DFT results

compound, space group, case, functional, remark, result
the gas-phase dissociative electron attachment e⁻ + PdF4 → PdF3 + F⁻, -, -, B2GP-PLYP-D3(BJ)//ωB97X-D3(BJ), not checked against measurements, thermodynamic energy threshold E_thr at 0 K -1.73 eV
baddeleyite-type HfO2, -, "Al dopant on a Hf site, charge +1, spin 1, about C1 symmetry, nucleus: Al with 6 O at 1.84 to 2.10 Å, part of the defect, 2.1 Å from the atom with the most spin", DD-PBE0 on HSE06 geometries, "a lower, rearranged state exists", quadrupole coupling constant CQ(²⁷Al) 6.29 MHz; Voronoi atomic spin population ρ -0.010 electrons
gas-phase ion-pair formation e⁻ + MgMeCl → MgCl⁺ + CH3⁻ + e⁻, -, -, PBE0-D3(BJ)//ωB97X-D3(BJ), not checked against measurements, thermodynamic energy threshold E_thr at 0 K 10.48 eV
a-Al2O3 (7.2 OH/nm²), -, "reaction [C6H6N]* + WCl5 → Cl* + [C6H6N]WCl4 at a full inhibitor layer of aniline (bound by aniline + OH* → C6H6N* + H2O; 4.5 per nm²), 1.11 nm² supercell", optB88-vdW//r2SCAN+rVV10, not checked against measurements; one patch of a glass that a learned potential made; the slab has a lower form, reaction energy from the separated reactants to the adsorbed products -0.87 eV; reaction energy from the separated reactants to the separated products -0.60 eV
gaseous LuI3, -, name: lutetium triiodide, ωB97X-D3(BJ), -, "ω_1 (harmonic, 6 modes in ascending order) 27 1/cm; ω_2 (harmonic, 6 modes in ascending order) 39 1/cm; ω_3 (harmonic, 6 modes in ascending order) 41 1/cm; ω_4 (harmonic, 6 modes in ascending order) 161 1/cm; ω_5 (harmonic, 6 modes in ascending order) 223 1/cm; ω_6 (harmonic, 6 modes in ascending order) 223 1/cm"
Ni3Sn, Pmmn, with the a axis shorter than b, RPBE, not checked against measurements, "total Fermi surface area, summed over both spins 28.9 Å⁻²; mean Fermi velocity vF 3.87 ×10⁵ m/s; density of states at the Fermi level 0.650 states/(eV atom)"
amorphous indium gallium oxide with an atomic In:Ga ratio of 3:1, -, "O atom (bonded to 1 In and 2 Ga at 1.93 to 2.13 Å), no defects, quench #1", r2SCAN with semicore states, such values missed their lab check; a learned potential made the glass, C_Q (e²qQ/h) of ¹⁷O 5.32 MHz
GaN, -, "F interstitial, net spin moment: 0 μB for charge +1, 1 μB for charge 0", DD-r2SCAN, one charge is never the lowest (negative U), (0/+) CTL above the VBM 0.77 eV; (0/+) CTL below the CBM 2.92 eV